hexagonal ordered InGa₀.₅Al₀.₅O₃ [No. 187], neutral antisite Ga on the In sublattice (Ga(In)), 30-atom simulation cell, with respect to the elemental phases | DFT (LDA) (remark: doubtful: it includes the strain energy of another functional's geometry) | formation energy E_f: -0.02 eV
monoclinic Sr₄Mg₂P₃Cl₃ [No. 12] | DFT-PBEsol | E_f: -1.34 eV atom⁻¹
rhombohedral ordered AlP₀.₅Sb₀.₅ [No. 160] | DFT-PBEsol | V/N: 24.6 Å³ per atom
ZrTi3SO7 [Cm] | DFT (r2SCAN) (remark: doubtful: it includes the strain energy of another functional's geometry) | ΔH_mix relative to ZrTi₃O₈ (Cm) and ZrTi₃S₈ (Cm): 119.2 meV per atom
NaAg2SbS4 [I-42m] | DFT (LDA) | effective mass of electrons: 0.13 m_e
NiAs-type BiNi(10-10) surface [No. 194], film 3.6 angstroms in thickness | PW91 | calculated band gap: 0.00 eV; vs measured: bulk BiNi (B8_1, P63/mmc): band gap 0 eV (a metal, no gap)
orthorhombic Ta₅NbC₃N₃ [No. 44], neutral antisite C on the N sublattice (C(N)) (next to 5 Ta), cell size N_atoms = 36 | DFT-PBE | D(E) averaged from about 0.4 eV below to about 0.4 eV above E_F: 0.347 states/eV per atom
SnGeBi4Te8 [P-1] | rVV10 | E_f: -0.22 eV atom⁻¹